DFT results

[r2SCAN on HSE06 geometries] wurtzite gallium nitride [P6₃mc], Cr substitutional on Ga, charge -1, spin 2, about C3v symmetry, nucleus: N with 3 Ga at 1.89 to 1.91 Å and 1 Cr at 2.10 Å, 2.1 Å from the atom with the most spin, mean of 3 alike (remark: in a test radical the isotropic part was over 25% off the all-electron value): ¹⁴N isotropic hyperfine coupling constant = 0.84 MHz, axial part b of the ¹⁴N hyperfine interaction (A∥ = a_iso + 2b) = -0.35 MHz